{"formula": "Cs2CrBr6", "sg": "Fm-3m", "xc": "MS-B86bl", "total magnetic moment per atom [μB per atom]": 0.3}
{"formula": "CrPb2", "sg": "P6222", "xc": "AM05", "total magnetic moment per atom [μB per atom]": 1.4}
{"formula": "CoNi6Sb", "sg": "P4/mmm", "xc": "GAM", "total magnetic moment per atom [μB per atom]": 0.6}
{"formula": "Au5Co", "sg": "Cmmm", "case": "AFM, alternating (110) planes", "xc": "DFT-PBEsol", "total magnetic moment per atom [μB per atom]": 0.0}